Compound  Space group  Theory  Remark  Energy of mixing ΔE_mix (reference states: Sn₂Pb₆Se₅Te₃ and Sn₂Pb₆Se₅S₃, both in space group Pm) [meV per atom]
Sn₂Pb₆Se₅Te₂S  Pm  hybrid DFT (HSE06)  doubtful: it includes the strain energy of another functional's geometry  2.959